{"formula": "Th3Pd5-type Er₃Si₅", "case": "(101̄0) facet", "xc": "r2SCAN", "surface energy [J/m²]": 0.99}
{"formula": "zinc diarsenide (ZnAs₂)", "sg": "#14", "case": "(010) facet", "xc": "r2SCAN+rVV10", "surface energy [J/m²]": 0.75}
{"formula": "ZrPbO₄", "sg": "#65", "xc": "r2SCAN", "change of the gap with temperature near 300 K at a fixed lattice, with r2SCAN's phonons [meV/K]": -0.299}
{"formula": "cubic trimagnesium dinitride", "case": "spin polarization neglected", "xc": "r2SCAN+rVV10", "energy of formation [eV per atom]": -0.96, "lab value": "Mg3N2 (Ia-3): formation enthalpy = -460.66 kJ/mol (298 K)"}
{"formula": "Zn3MoN4", "sg": "Pmn21", "xc": "evGW0 from r2SCAN", "least direct gap by evGW0 [eV]": 3.78}
{"formula": "SrGa4O7", "sg": "C2/c", "xc": "HSE06", "computed least direct gap [eV]": 4.34, "computed band gap with spin-orbit coupling [eV]": 4.34}
{"formula": "AgNa₂P", "sg": "#194", "xc": "HSE06", "computed least direct gap [eV]": 0.25}
{"formula": "Zr5SiSb3", "sg": "P63/mcm", "xc": "r2SCAN", "surface energy of the lowest termination of the easiest face [J/m²]": 0.65, "work function of the lowest termination of the easiest face [eV]": 4.22}